DFT results

Within HSE06-D3(BJ)//r2SCAN+rVV10, the etch step (*Si)SiCl3 + HCl(g) → *SiH + SiCl4(g) (HCl breaking the last Si-Si back bond; once the site has reacted with 2 HCl) on chlorine-passivated Si$_{0.5}$Ge$_{0.5}$(100)-2×1 surface with a single Cl bonded to every dimer atom (before its 2.38 Å bond breaks, the reacting Si has bonded neighbors Cl at 2.04, 2.04, 2.04 Å and Si at 2.38 Å, simulation cell area 1.22 nm²) (remark: includes the strain of a crowded layer; its k-points omit Γ, so the gap may be too wide; may include the relief of strain in an etched pit; one random arrangement of the alloy) is found to have a calculated gap of the thin slab with its surface states (after the step, with any gaseous product gone) of 2.08 eV, a highest occupied level of the slab (after the step, with any gaseous product gone, relative to vacuum) of -6.58 eV and a lowest unoccupied level of the slab (after the step, with any gaseous product gone, relative to vacuum) of -4.50 eV.

The etch step CF3I(g) → CF3 (on 1 O) + I (on 3 In) (CF3I breaking its C-I bond) on clean bixbyite In$_2$O$_3$(111) surface (computational cell spanning 1.78 nm² in the surface plane) was studied in HSE06-D3(BJ)//r2SCAN+rVV10, where its calculated gap of the thin slab with its surface states (before the step) equals 2.35 eV, its highest occupied level of the slab (before the step, relative to vacuum) equals -7.22 eV, its lowest unoccupied level of the slab (before the step, relative to vacuum) equals -4.87 eV, its calculated gap of the thin slab with its surface states (at the transition state) equals 2.20 eV and its calculated gap of the thin slab with its surface states (with the products adsorbed) equals 2.40 eV.

Within HSE06-D3(BJ)//r2SCAN+rVV10, the etch step F2(g) → 2 F (each on 1 Ge) (F2 breaking its F-F bond) on bare Ge(111), with adatoms and rest atoms (2×2) (computational cell spanning 1.66 nm² in the surface plane) (remark: its k-points omit Γ, so the gap may be too wide) is found to have a calculated gap of the thin slab with its surface states (before the step) of 0.86 eV, a highest occupied level of the slab (before the step, relative to vacuum) of -4.87 eV, a lowest unoccupied level of the slab (before the step, relative to vacuum) of -4.01 eV and a calculated gap of the thin slab with its surface states (with the products adsorbed) of 0.80 eV.

The reaction N-AlMe(OiPr)* + N2H4 → N-Al(OiPr)(NHNH2)* + CH4 (co-reactant's ligand exchange; following N-H* + AlMe2(OiPr) → N-AlMe(OiPr)* + CH4; the grafted Al is bonded to one N and two NH2 of the surface) on β-Si$_3$N$_4$(0001) surface with 6.0 NH$_2$/nm² and 6.0 NH/nm² (calculated in a cell of 1.50 square nanometers) was studied in HSE06-D3(BJ)//r2SCAN+rVV10, where its calculated gap of the thin slab with its surface states (before the step) equals 4.31 eV, its highest occupied level of the slab (before the step, relative to vacuum) equals -5.18 eV, its lowest unoccupied level of the slab (before the step, relative to vacuum) equals -0.87 eV, its calculated gap of the thin slab with its surface states (after the step, with any gaseous product gone) equals 4.15 eV, its highest occupied level of the slab (after the step, with any gaseous product gone, relative to vacuum) equals -4.86 eV and its lowest unoccupied level of the slab (after the step, with any gaseous product gone, relative to vacuum) equals -0.71 eV.

The reaction O-Sn(NMe2)(OH)2* + H2O → O-Sn(OH)3* + HNMe2 (co-reactant's ligand exchange; following O-H* + Sn(NMe2)4 → O-Sn(NMe2)3* + HNMe2 and then O-Sn(NMe2)3* + H2O → O-Sn(NMe2)2(OH)* + HNMe2 and then O-Sn(NMe2)2(OH)* + H2O → O-Sn(NMe2)(OH)2* + HNMe2; the grafted Sn is bonded to one O of the surface) on OH-terminated α-cristobalite SiO$_2$(101) with 4.9 OH nm⁻² as single silanols (calculated in a cell of 1.63 square nanometers) was studied in HSE06-D3(BJ)//r2SCAN+rVV10, where its calculated gap of the thin slab with its surface states (before the step) equals 4.50 eV, its highest occupied level of the slab (before the step, relative to vacuum) equals -6.56 eV, its lowest unoccupied level of the slab (before the step, relative to vacuum) equals -2.05 eV, its calculated gap of the thin slab with its surface states (at the transition state) equals 5.47 eV, its calculated gap of the thin slab with its surface states (after the step, with any gaseous product gone) equals 6.22 eV and its highest occupied level of the slab (after the step, with any gaseous product gone, relative to vacuum) equals -8.85 eV.

Within HSE06-D3(BJ)//r2SCAN+rVV10, the reaction N-AlCl2* + NH2 → N-AlCl(NH2)* + Cl (ligand's substitution by a radical; following N-H* + AlCl3 → N-AlCl2* + HCl; the grafted Al is bonded to one N and two NH2 of the surface) on (10-10)-oriented AlN functionalized with a single NH$_2$ at every surface Al site and a single H at every surface N site (calculated in a cell of 0.93 square nanometers) is found to have a calculated gap of the thin slab with its surface states (before the step) of 4.76 eV, a highest occupied level of the slab (before the step, relative to vacuum) of -6.83 eV, a lowest unoccupied level of the slab (before the step, relative to vacuum) of -2.08 eV, a calculated gap of the thin slab with its surface states (at the transition state) of 3.06 eV, a calculated gap of the thin slab with its surface states (after the step, with any gaseous product gone) of 4.81 eV and a highest occupied level of the slab (after the step, with any gaseous product gone, relative to vacuum) of -6.38 eV.

Within HSE06-D3(BJ)//r2SCAN+rVV10, the etch step (*C)3CH + CF3(g) → (*C)3C• + CHF3(g) (CF3• taking H) on H-passivated diamond(111), one H on each top C atom (computational cell spanning 0.88 nm² in the surface plane) (remark: its k-points omit Γ, so the gap may be too wide) is found to have a calculated gap of the thin slab with its surface states (before the step) of 3.75 eV, a highest occupied level of the slab (before the step, relative to vacuum) of -4.41 eV, a lowest unoccupied level of the slab (before the step, relative to vacuum) of -0.66 eV, a calculated gap of the thin slab with its surface states (at the transition state) of 1.97 eV, a calculated gap of the thin slab with its surface states (after the step, with any gaseous product gone) of 3.02 eV and a highest occupied level of the slab (after the step, with any gaseous product gone, relative to vacuum) of -4.52 eV.

The etch step (*Si)2(*SiCl)SiCl + Cl2(g) → (*Si)2SiCl2 + *SiCl2 (Cl2 breaking the Si-Si dimer bond; biaxially strained by -2%) on Si(100)-(2×1), with one Cl on each dimer atom (1.14 nm² cell) was studied in HSE06-D3(BJ)//r2SCAN+rVV10 (remark: its k-points omit Γ, so the gap may be too wide), where its calculated gap of the thin slab with its surface states (before the step) equals 1.89 eV, its highest occupied level of the slab (before the step, relative to vacuum) equals -6.31 eV, its lowest unoccupied level of the slab (before the step, relative to vacuum) equals -4.42 eV, its calculated gap of the thin slab with its surface states (after the step, with any gaseous product gone) equals 1.89 eV, its highest occupied level of the slab (after the step, with any gaseous product gone, relative to vacuum) equals -6.32 eV and its lowest unoccupied level of the slab (after the step, with any gaseous product gone, relative to vacuum) equals -4.43 eV.

The reaction O-H* + ZnMe2 → O-ZnMe* + CH4 (first ligand exchange) on amorphous InGaZnO$_4$ with 6.9 × 10¹⁴ OH groups/cm² (calculated in a cell of 1.16 square nanometers) was studied in HSE06-D3(BJ)//r2SCAN+rVV10 (remark: one patch of a glass that a learned potential made), where its calculated gap of the thin slab with its surface states (before the step) equals 3.01 eV, its highest occupied level of the slab (before the step, relative to vacuum) equals -6.69 eV, its lowest unoccupied level of the slab (before the step, relative to vacuum) equals -3.68 eV, its calculated gap of the thin slab with its surface states (at the transition state) equals 2.98 eV, its calculated gap of the thin slab with its surface states (after the step, with any gaseous product gone) equals 2.94 eV and its highest occupied level of the slab (after the step, with any gaseous product gone, relative to vacuum) equals -6.62 eV.

Within HSE06-D3(BJ)//r2SCAN+rVV10, the etch step *GaBr + HBr(g) → *GaBr-Br + H (on 1 As), where Br is shared with Ga (HBr splitting its H-Br bond; once the site has reacted with 1 HBr) on bare (110)-oriented In$_{0.5}$Ga$_{0.5}$As substrate (computational cell spanning 1.46 nm² in the surface plane) (remark: its k-points omit Γ, so the gap may be too wide; the alloy is an ordered stand-in) is found to have a calculated gap of the thin slab with its surface states (before the step) of 2.00 eV, a highest occupied level of the slab (before the step, relative to vacuum) of -5.77 eV, a lowest unoccupied level of the slab (before the step, relative to vacuum) of -3.77 eV and a calculated gap of the thin slab with its surface states (with the products adsorbed) of 1.96 eV.

The reaction O-TiCl3* + H2O → O-TiCl2(OH)* + HCl (co-reactant's ligand exchange; following O-H* + TiCl4 → O-TiCl3* + HCl; the grafted Ti is bonded to two O and one OH of the surface) on amorphous Ta$_2$O$_5$ with 4.7 × 10¹⁴ OH groups/cm² (calculated in a cell of 1.27 square nanometers) was studied in HSE06-D3(BJ)//r2SCAN+rVV10 (remark: one patch of a glass that a learned potential made), where its calculated gap of the thin slab with its surface states (before the step) equals 4.32 eV, its highest occupied level of the slab (before the step, relative to vacuum) equals -8.50 eV, its lowest unoccupied level of the slab (before the step, relative to vacuum) equals -4.18 eV, its calculated gap of the thin slab with its surface states (after the step, with any gaseous product gone) equals 4.49 eV, its highest occupied level of the slab (after the step, with any gaseous product gone, relative to vacuum) equals -8.50 eV and its lowest unoccupied level of the slab (after the step, with any gaseous product gone, relative to vacuum) equals -4.01 eV.

Within HSE06-D3(BJ)//r2SCAN+rVV10, the reaction O-H* + Ge2H6 → O-GeH3* + GeH4 (first ligand exchange; GeH3 = germyl) on α-Al$_2$O$_3$(0001) bearing 15.3 bridging OH per nm² (hydroxylated) (calculated in a cell of 1.37 square nanometers) is found to have a calculated gap of the thin slab with its surface states (before the step) of 5.66 eV, a highest occupied level of the slab (before the step, relative to vacuum) of -6.32 eV, a lowest unoccupied level of the slab (before the step, relative to vacuum) of -0.67 eV, a calculated gap of the thin slab with its surface states (after the step, with any gaseous product gone) of 5.61 eV, a highest occupied level of the slab (after the step, with any gaseous product gone, relative to vacuum) of -6.39 eV and a lowest unoccupied level of the slab (after the step, with any gaseous product gone, relative to vacuum) of -0.78 eV.

Within HSE06-D3(BJ)//r2SCAN+rVV10, the reaction O-H* + MoO2Cl2 → O-MoO2Cl* + HCl (first ligand exchange) on hydroxylated wurtzite ZnO(10-10), with 3.0 terminal OH, 3.0 bridging OH and 3.0 H2O per nm² (calculated in a cell of 1.34 square nanometers) (remark: other bonds change too) is found to have a calculated gap of the thin slab with its surface states (after the step, with any gaseous product gone) of 3.12 eV, a highest occupied level of the slab (after the step, with any gaseous product gone, relative to vacuum) of -7.98 eV and a lowest unoccupied level of the slab (after the step, with any gaseous product gone, relative to vacuum) of -4.86 eV.

The etch step F2(g) → F (on 1 Cu) + F (on 3 Cu), with the surface's Cu-Cu and Cu-Cu formed, and Cu-Cu and Cu-Cu parted (F2 breaking its F-F bond) on bare Cu2O(111) (1.24 nm² cell) was studied in HSE06-D3(BJ)//r2SCAN+rVV10 (remark: the surface is metastable, as it has a lower form), where its calculated gap of the thin slab with its surface states (before the step) equals 2.05 eV, its highest occupied level of the slab (before the step, relative to vacuum) equals -5.84 eV and its lowest unoccupied level of the slab (before the step, relative to vacuum) equals -3.79 eV.

A neutral O atom on C's site in 4H-SiC(11-20) surface covered with H atoms (calculated in a cell of 1.07 square nanometers) was studied in HSE06-D3(BJ)//r2SCAN+rVV10 (remark: includes a rearrangement of the surface; its k-points omit Γ, so the gap may be too wide; the dopant has lost some of that site's bonds), where its calculated gap of the thin slab with its surface states (with O in the fifth atomic layer) equals 2.78 eV, its highest occupied level of the slab (with O in the fifth atomic layer, relative to vacuum) equals -4.59 eV and its lowest unoccupied level of the slab (with O in the fifth atomic layer, relative to vacuum) equals -1.81 eV.

The etch step (*Si)3CH + CF3(g) → (*Si)3C• + CHF3(g) (CF3• taking H) on hydrogen-terminated 4H-SiC(000-1) with one C-H bond per top-layer C atom (computational cell spanning 0.98 nm² in the surface plane) was studied in HSE06-D3(BJ)//r2SCAN+rVV10 (remark: on the hexagonally stacked one of this polytype's two terraces), where its calculated gap of the thin slab with its surface states (before the step) equals 3.52 eV, its highest occupied level of the slab (before the step, relative to vacuum) equals -4.45 eV, its lowest unoccupied level of the slab (before the step, relative to vacuum) equals -0.93 eV, its calculated gap of the thin slab with its surface states (at the transition state) equals 1.67 eV, its calculated gap of the thin slab with its surface states (after the step, with any gaseous product gone) equals 1.86 eV and its highest occupied level of the slab (after the step, with any gaseous product gone, relative to vacuum) equals -4.57 eV.

Within HSE06-D3(BJ)//r2SCAN+rVV10, a neutral Ga atom on Si's site in hydrogen-passivated silicon (110) surface (calculated in a cell of 1.25 square nanometers) (remark: its electronic state is in doubt; its k-points omit Γ, so the gap may be too wide) is found to have a calculated gap of the thin slab with its surface states (with Ga in the top atomic layer) of 0.14 eV, a highest occupied level of the slab (with Ga in the top atomic layer, relative to vacuum) of -5.56 eV, a lowest unoccupied level of the slab (with Ga in the top atomic layer, relative to vacuum) of -5.42 eV, a calculated gap of the thin slab with its surface states (with Ga in the second atomic layer) of 0.14 eV, a highest occupied level of the slab (with Ga in the second atomic layer, relative to vacuum) of -5.39 eV and a lowest unoccupied level of the slab (with Ga in the second atomic layer, relative to vacuum) of -5.24 eV.

A neutral As atom on N's site in H-covered AlN(000-1) (H on three top atoms in four, 1.00 nm² cell) was studied in HSE06-D3(BJ)//r2SCAN+rVV10 (remark: includes a rearrangement of the surface; its k-points omit Γ, so the gap may be too wide), where its calculated gap of the thin slab with its surface states (with As in the third atomic layer) equals 3.37 eV, its highest occupied level of the slab (with As in the third atomic layer, relative to vacuum) equals -4.16 eV, its lowest unoccupied level of the slab (with As in the third atomic layer, relative to vacuum) equals -0.79 eV, its calculated gap of the thin slab with its surface states (with As in the fifth atomic layer) equals 2.97 eV, its highest occupied level of the slab (with As in the fifth atomic layer, relative to vacuum) equals -3.70 eV and its lowest unoccupied level of the slab (with As in the fifth atomic layer, relative to vacuum) equals -0.72 eV.

Within r2SCAN+rVV10, the reaction Sb(CH3)3(g) → Sb(CH3)2* + CH3* (dissociative adsorption; Sb(CH3)2 goes to the As atom and CH3 to the Al atom) at two bonded surface atoms (bare Al and bare As) on clean AlAs(110) surface (calculated in a cell of 1.36 square nanometers) (remark: its k-points omit Γ, so the gap may be too wide) is found to have a calculated gap of the thin slab with its surface states (before the step) of 1.85 eV, a calculated gap of the thin slab with its surface states (at the transition state) of 1.35 eV and a calculated gap of the thin slab with its surface states (with the products adsorbed) of 1.87 eV.

The reaction AlMe2(OiPr) → AlMe(OiPr)* + Me* (dissociative adsorption) on clean anatase TiO$_2$(101) (calculated in a cell of 1.16 square nanometers) was studied in HSE06-D3(BJ)//r2SCAN+rVV10, where its calculated gap of the thin slab with its surface states (before the step) equals 4.04 eV, its highest occupied level of the slab (before the step, relative to vacuum) equals -8.58 eV, its lowest unoccupied level of the slab (before the step, relative to vacuum) equals -4.54 eV, its calculated gap of the thin slab with its surface states (at the transition state) equals 2.99 eV and its calculated gap of the thin slab with its surface states (with the products adsorbed) equals 2.81 eV.

The etch step Br2(g) → Br (on 1 O) + Br (on 1 Sn) (Br2 breaking its Br-Br bond) on pristine (110) facet of rutile-phase SnO$_2$ (computational cell spanning 1.29 nm² in the surface plane) was studied in HSE06-D3(BJ)//r2SCAN+rVV10 (remark: sensitive to the slab's thickness), where its calculated gap of the thin slab with its surface states (before the step) equals 2.39 eV, its highest occupied level of the slab (before the step, relative to vacuum) equals -8.66 eV, its lowest unoccupied level of the slab (before the step, relative to vacuum) equals -6.28 eV and its calculated gap of the thin slab with its surface states (with the products adsorbed) equals 1.81 eV.

Within HSE06-D3(BJ)//r2SCAN+rVV10, the etch step *Mg + *OH + HCl(g) + H2O(g) → *Mg-Cl + H2O(g) + H2O(g) (HCl turning OH into H2O, with H2O as the proton's relay) on hydroxylated MgO (111) at a bridging-OH coverage of 13.1 per square nanometre (computational cell spanning 0.91 nm² in the surface plane) (remark: the saddle covers only a later part of the step; the saddle may be that of another motion) is found to have a calculated gap of the thin slab with its surface states (at the transition state) of 3.81 eV.

Within r2SCAN+rVV10, the etch step *GaF + HF(g) → *GaF-F + H (on 1 As) (HF splitting its H-F bond; once the site has reacted with 1 HF) on bare (110)-oriented GaAs substrate (computational cell spanning 1.35 nm² in the surface plane) (remark: its k-points omit Γ, so the gap may be too wide; the saddle covers only a later part of the step) is found to have a calculated gap of the thin slab with its surface states (at the transition state) of 1.72 eV.